crystal	case	method	remark	result
short-circuited TaN(111)/Al0.75Y0.25N(0001)/TaN(111) capacitor with a wurtzite film and Ta-terminated electrodes	t = 8 cation layers, cation-ordered alloy (minority species in zigzag chains), TaN (B1) strained to lattice-match the film, abrupt monodomain model, P directed toward this interface	r2SCAN+rVV10	not checked against measurements; the electrode is strained by up to 7.8%; an electrode reconstructed	distance between the film's outermost cation plane and the first electrode plane 2.61 Å; out-of-plane buckling of the electrode's atomic layer adjacent to the film 0.27 Å; total Bader charge in the interface-side half of the electrode slab 0.08 e/nm²; mean Bader charge q_Bader of the film's outermost N -2.27 e; maximum N–cation rumpling at the film's termination (positive for N outward) -0.04 Å
orthorhombic (Pca2_1) HfO2(001) ferroelectric capacitor with N-terminated NbN(111) electrodes at zero bias	8 cation planes thick, rock-salt NbN strained to fit the film, abrupt single-domain model, polarization counted from cubic fluorite, at the interface that the polarization points toward	r2SCAN+rVV10	not checked against measurements; an electrode reconstructed; the film reconstructed here	distance between the film's outermost cation plane and the first electrode plane 2.05 Å; out-of-plane buckling of the electrode's atomic layer adjacent to the film 0.28 Å; total Bader charge in the interface-side half of the electrode slab -2.88 e/nm²; mean Bader charge q_Bader of the film's outermost O -1.25 e; maximum O–cation rumpling at the film's termination (positive for O outward) 0.38 Å
a shorted capacitor of tetragonal (P4mm) PbTiO3 (001) between Pt(001) electrodes	16 cation planes thick, ending in TiO2 below and PbO above, fcc Pt strained to fit the film, abrupt single-domain model, polarized away from the top interface, at the interface that the polarization points away from	r2SCAN+rVV10	not checked against measurements	distance between the film's outermost cation plane and the first electrode plane 2.59 Å; out-of-plane buckling of the electrode's atomic layer adjacent to the film 0.34 Å; total Bader charge in the interface-side half of the electrode slab 0.72 e/nm²; mean Bader charge q_Bader of the film's outermost O -1.08 e; maximum O–cation rumpling at the film's termination (positive for O outward) 0.41 Å
a shorted capacitor of polar (Pca21) HfO2 (001) between Si-ended WSi2(001) electrodes	8 cation planes thick, tetragonal WSi2 strained to fit the film, abrupt single-domain model, polarization counted from cubic fluorite, at the interface that the polarization points away from	r2SCAN+rVV10	not checked against measurements	distance between the film's outermost cation plane and the first electrode plane 2.70 Å; out-of-plane buckling of the electrode's atomic layer adjacent to the film 0.31 Å; total Bader charge in the interface-side half of the electrode slab 4.62 e/nm²; mean Bader charge q_Bader of the film's outermost O -1.50 e; maximum O–cation rumpling at the film's termination (positive for O outward) 1.76 Å
P4mm PbTiO3(001) ferroelectric capacitor with SrO-terminated SrRuO3(001) top and bottom electrodes in short circuit	17 cation planes thick, ending in TiO2, at -3% biaxial strain, cubic perovskite SrRuO3 strained to fit the film, abrupt single-domain model, at the interface that the polarization points away from	r2SCAN+rVV10	not checked against measurements	distance between the film's outermost cation plane and the first electrode plane 2.34 Å; out-of-plane buckling of the electrode's atomic layer adjacent to the film 0.48 Å; total Bader charge in the interface-side half of the electrode slab 3.49 e/nm²; mean Bader charge q_Bader of the film's outermost O -1.28 e; maximum O–cation rumpling at the film's termination (positive for O outward) 0.42 Å
orthorhombic (Pca2_1) Hf0.5Zr0.5O2(001) ferroelectric capacitor with Ti-terminated TiN(111) electrodes at zero bias	8 cation planes thick, ordered alloy, rock-salt TiN strained to fit the film, abrupt single-domain model, polarization counted from cubic fluorite, with 1/2 N added for each outermost cation at its top interface, polarized toward the top interface, at the interface that the polarization points toward	r2SCAN+rVV10	not checked against measurements; the film reconstructed here	distance between the film's outermost cation plane and the first electrode plane 2.65 Å; out-of-plane buckling of the electrode's atomic layer adjacent to the film 0.26 Å; total Bader charge in the interface-side half of the electrode slab 9.42 e/nm²; mean Bader charge q_Bader of the film's outermost N -1.82 e; mean Bader charge q_Bader of the film's outermost O -1.38 e; maximum N–cation rumpling at the film's termination (positive for N outward) 1.30 Å
short-circuited Rh(111)/HfO2(001)/Rh(111) capacitor with a polar Pca2_1 film	8 cation planes thick, fcc Rh strained to fit the film, abrupt single-domain model, polarization counted from cubic fluorite, at the interface that the polarization points away from	r2SCAN+rVV10	not checked against measurements; the electrode is strained by up to 5.8%	distance between the film's outermost cation plane and the first electrode plane 3.03 Å; out-of-plane buckling of the electrode's atomic layer adjacent to the film 0.33 Å; total Bader charge in the interface-side half of the electrode slab 1.63 e/nm²; mean Bader charge q_Bader of the film's outermost O -1.15 e; maximum O–cation rumpling at the film's termination (positive for O outward) 1.67 Å
a shorted capacitor of wurtzite ZnO (0001) between Au(111) electrodes	8 cation planes thick, fcc Au strained to fit the film, abrupt single-domain model, at the interface that the polarization points away from	r2SCAN+rVV10	not checked against measurements; an electrode reconstructed	distance between the film's outermost cation plane and the first electrode plane 2.85 Å; out-of-plane buckling of the electrode's atomic layer adjacent to the film 0.24 Å; total Bader charge in the interface-side half of the electrode slab 2.25 e/nm²; mean Bader charge q_Bader of the film's outermost O -1.17 e; maximum O–cation rumpling at the film's termination (positive for O outward) 0.60 Å
(001)-oriented ferroelectric KNbO3 film (P4mm) sandwiched between short-circuited cobalt-terminated CoAl(001) electrodes	17 cation planes thick, ending in NbO2, CsCl-type CoAl strained to fit the film, abrupt single-domain model, at the interface that the polarization points away from	r2SCAN+rVV10	not checked against measurements	distance between the film's outermost cation plane and the first electrode plane 1.92 Å; out-of-plane buckling of the electrode's atomic layer adjacent to the film 0.00 Å; total Bader charge in the interface-side half of the electrode slab 0.74 e/nm²; mean Bader charge q_Bader of the film's outermost O -1.19 e; maximum O–cation rumpling at the film's termination (positive for O outward) 0.03 Å
short-circuited VN(111)/AlN(0001)/VN(111) capacitor with a wurtzite film and N-terminated electrodes	8 cation planes thick, rock-salt VN strained to fit the film, abrupt single-domain model, at the interface that the polarization points away from	r2SCAN+rVV10	not checked against measurements; the electrode is strained by up to 5.6%; an electrode reconstructed	distance between the film's outermost cation plane and the first electrode plane 3.15 Å; out-of-plane buckling of the electrode's atomic layer adjacent to the film 1.57 Å; total Bader charge in the interface-side half of the electrode slab 2.81 e/nm²; mean Bader charge q_Bader of the film's outermost N -2.05 e; maximum N–cation rumpling at the film's termination (positive for N outward) 0.64 Å
a shorted capacitor of polar (Pca21) Hf0.5Zr0.5O2 (001) between W(110) electrodes	8 cation planes thick, ordered alloy, bcc W strained to fit the film, abrupt single-domain model, polarization counted from cubic fluorite, with Nb in place of all the outermost cations and 1/2 O added for each outermost cation at its top interface, polarized away from the top interface, at the interface that the polarization points away from	r2SCAN+rVV10	not checked against measurements	distance between the film's outermost cation plane and the first electrode plane 2.78 Å; out-of-plane buckling of the electrode's atomic layer adjacent to the film 0.32 Å; total Bader charge in the interface-side half of the electrode slab 6.02 e/nm²; mean Bader charge q_Bader of the film's outermost O -1.17 e; maximum O–cation rumpling at the film's termination (positive for O outward) 1.48 Å
(0001)-oriented wurtzite Al0.86Sc0.14N between shorted (111)-oriented copper electrodes	8 cation planes thick, ordered alloy with zigzag chains of the rarer cation, fcc Cu strained to fit the film, abrupt single-domain model, at the interface that the polarization points away from	r2SCAN+rVV10	not checked against measurements	distance between the film's outermost cation plane and the first electrode plane 2.51 Å; out-of-plane buckling of the electrode's atomic layer adjacent to the film 0.46 Å; total Bader charge in the interface-side half of the electrode slab 2.95 e/nm²; mean Bader charge q_Bader of the film's outermost N -2.06 e; maximum N–cation rumpling at the film's termination (positive for N outward) 0.69 Å
(0001)-oriented wurtzite Al0.67Sc0.33N between shorted (111)-oriented platinum electrodes	8 cation planes thick, ordered alloy with zigzag chains of the rarer cation, fcc Pt strained to fit the film, abrupt single-domain model, with 1/3 N removed for each outermost cation at its top interface, polarized away from the top interface, at the interface that the polarization points away from	r2SCAN+rVV10	not checked against measurements	distance between the film's outermost cation plane and the first electrode plane 2.28 Å; out-of-plane buckling of the electrode's atomic layer adjacent to the film 0.83 Å; total Bader charge in the interface-side half of the electrode slab -4.89 e/nm²; mean Bader charge q_Bader of the film's outermost N -1.85 e; maximum N–cation rumpling at the film's termination (positive for N outward) 0.37 Å
metal-ferroelectric-metal stack of (001)-oriented Pca2_1 ZrO2 and Si-terminated CoSi2(001) at zero bias	8 cation planes thick, fluorite-type CoSi2 strained to fit the film, abrupt single-domain model, polarization counted from cubic fluorite, at the interface that the polarization points toward	r2SCAN+rVV10	not checked against measurements	distance between the film's outermost cation plane and the first electrode plane 2.32 Å; out-of-plane buckling of the electrode's atomic layer adjacent to the film 0.06 Å; total Bader charge in the interface-side half of the electrode slab 1.70 e/nm²; mean Bader charge q_Bader of the film's outermost O -1.50 e; maximum O–cation rumpling at the film's termination (positive for O outward) 0.63 Å
a shorted capacitor of polar (Pca21) ZrO2 (001) between WSi2(110) electrodes	8 cation planes thick, tetragonal WSi2 strained to fit the film, abrupt single-domain model, polarization counted from cubic fluorite, at the interface that the polarization points toward	r2SCAN+rVV10	not checked against measurements; the electrode is strained by up to 7.2%; the film reconstructed here	distance between the film's outermost cation plane and the first electrode plane 2.68 Å; out-of-plane buckling of the electrode's atomic layer adjacent to the film 0.87 Å; total Bader charge in the interface-side half of the electrode slab -0.56 e/nm²; mean Bader charge q_Bader of the film's outermost O -1.36 e; maximum O–cation rumpling at the film's termination (positive for O outward) 0.55 Å
a shorted capacitor of tetragonal (P42/nmc) Hf0.5Zr0.5O2 (100) between Si-ended CoSi2(001) electrodes	8 cation planes thick, ordered alloy, clamped to the polar phase's lattice, pseudocubic indices, fourfold axis in the plane along the polar phase's long axis, fluorite-type CoSi2 strained to fit the film, abrupt single-domain model, at the narrower of its two interfaces	r2SCAN+rVV10	not checked against measurements; the electrode is strained by up to 5.1%; the film didn't stay uniform, so its phase and any polarization are only the starting ones; the film reconstructed here	distance between the film's outermost cation plane and the first electrode plane 2.47 Å; out-of-plane buckling of the electrode's atomic layer adjacent to the film 0.12 Å; total Bader charge in the interface-side half of the electrode slab 2.74 e/nm²; mean Bader charge q_Bader of the film's outermost O -1.49 e; maximum O–cation rumpling at the film's termination (positive for O outward) 0.85 Å